DFT results

We ran r2SCAN+U on LiTi7V7O24(SO4) [P1] and found that its formation energy per atom is -2.73 eV atom⁻¹.
We ran r2SCAN+rVV10 on FrCdAs [P4/nmm] and found that its formation energy per atom is -0.52 eV atom⁻¹.